First-principles data

With MACE-MPA-0 (machine-learned potential), we obtain for cubic Mo3Ti (Fm-3m) (+2% biaxial strain parallel to (111)) an energy relative to the unstrained cell of 10.40 meV/atom and a mean in-plane stress, positive in tension of 5.337 GPa.
Calculations on rhombohedral Fe3Cr5Mn3Si5 (R3m) (-1.5% biaxial strain parallel to (0001)) with PET-OMat-S (machine-learned potential) yield an energy relative to the unstrained cell of 6.032 meV/atom and a mean in-plane stress, positive in tension of -5.792 GPa.
With SevenNet-l3i5 (machine-learned potential), we obtain for tetragonal GaCo4Sc5 (P4/mmm) (uniaxial [100] strain of +2.4%) an energy relative to the unstrained cell of 2.680 meV/atom and a uniaxial stress, positive in tension of 2.196 GPa.
With PET-OMAD-S (machine-learned potential), we obtain for CuO (P42/mmc) (+0.75% biaxial strain in the (110) plane) an energy relative to the unstrained cell of 0.412 meV/atom and a mean in-plane stress, positive in tension of 0.825 GPa.